Calculations on the (100) surface of Ba2Ag2CoO2Se2 [I4/mmm] (4.0 Å film) with PBEsol yield a D(E) averaged from about 0.2 eV below to about 0.2 eV above E_F of 0.360 states/eV per atom, a spin polarization near the Fermi level of -71.87 % and a largest single-site spin moment (m_max) of 2.239 μB.
Calculations on a neutral missing Fe atom in tetragonal iron digermanide (FeGe₂) [P4₂/mnm] (supercell of 24 atoms, under germanium-rich conditions) with PBEsol yield a defect formation enthalpy ΔH_f of 2.01 eV.